Simulation summary

HSE06 run on Sn2AsTe (P-3m1, #164) finished: density of states within about 0.4 eV of the Fermi level = 0.406 states/eV per atom
PBEsol run on MgScPtAu (F-43m, #216) finished: density of states within about 0.2 eV of the Fermi level = 0.486 states/eV per atom, mean Fermi velocity = 7.975 10⁵ m/s, shear modulus (Hill average) = 39.79 GPa, Young's modulus (Hill average) = 107.8 GPa, elastic constant C11 = 153.1 GPa, elastic constant C12 = 109.5 GPa
HSE06 run on Ba2LaNbO6 (C2/m, #12), Ir replacing Nb, 1 of 4 replaced finished: computed widest gap near the Fermi level = 1.705 eV, computed gap between filled and empty levels = 1.705 eV, net spin moment of the cell = 2 μB
PBEsol run on Ru5Ni2 (R-3m, #166), (11-20) surface plane, 6.6 Å thick film finished: surface energy = 2.98 J/m2
r2SCAN run on Hf4CoZn (P4/mmm, #123) finished: bulk modulus = 124 GPa
AM05 run on CaRuAsF (P4/nmm, #129), (101) surface plane, 10.8 Å thick film finished: computed band gap = 0.00 eV
PBEsol run on PdNi5 (P-62m), Ag substituting for Ni (next to 9 Ni and 3 Pd), 1 in 30 finished: density of states within about 0.4 eV of the Fermi level = 1.586 states/eV per atom, spin polarisation near the Fermi level = -71.37 %, net spin moment of the cell = 21.69 μB, largest spin moment on one atom = 0.737 μB
PET-OMAD-S (machine-learned potential) run on Hf3IrAu2Al3 (P-62m, #189) finished: elastic constant C44 = 86.58 GPa, Poisson's ratio (Hill average) = 0.313, longitudinal speed of sound in a polycrystal = 4.260 km/s, transverse speed of sound in a polycrystal = 2.222 km/s, elastic Debye temperature = 285.0 K
SCAN run on Pb4SSe3 (C2/m, #12), (010) surface plane, 8.6 Å thick film (remark: doubtful: it includes the strain energy of another functional's geometry) finished: surface energy = 0.32 J/m2
r2SCAN run on Pt2CuAl3 (P-4m2, #115), neutral Al-on-Pt antisite defect (next to 6 Al and 2 Cu), cell size N_atoms = 24 finished: mean outward shift of the defect site's first shell of neighbours = 0.053 Å, largest shift of a host atom = 0.196 Å
PBEsol run on CoNiCu4 (P3m1), (11-20) surface, 5.0 Å film finished: work function = 4.54 eV
r2SCAN+rVV10 run on quadruple perovskite SrFe4Cu3O12, neutral Fe-on-Cu antisite defect, cell size N_atoms = 40 (remark: doubtful) finished: density of states within about 0.4 eV of the Fermi level = 0.245 states/eV per atom, spin polarisation near the Fermi level = 16.44 %, net spin moment of the cell = 32.86 μB, largest spin moment on one atom = 3.893 μB